Simulation summary

thermal ALD cycle Ir(CH2CHCH2)(CO)3 / purge / CH3OH / purge for Ir on Ir(100), doses: 10 Pa for 2 s then 100 Pa for 10 s, with 5 s purges
functional: a mean-field microkinetic model on r²SCAN+rVV10//rev-vdW-DF2 (worse than guessing on published processes)
remark: this model missed its lab check; the precursor already loosens a ligand as it lands; the model has no sink for the precursor's carbon, so any that stays limits growth; no growth of Ir, with solid C favoured; that may be false, as this functional puts deposition too far uphill
net Ir growth per cycle (100 °C): 0.00 atoms/nm²
net Ir growth per cycle (200 °C): 0.0074 atoms/nm²